Simulation summary

AgLi₇O₄ (R-3m, no. 166) by MACE-MPA-0 (machine-learned potential) (remark: without LO-TO splitting) => highest-frequency Γ mode without LO–TO splitting 796 cm⁻¹
ScGa₂AlO₆ (R3, no. 146), -3% biaxial strain in the (0001) plane by PBE => half-trace of the in-plane stress tensor (compression negative) -13.97 GPa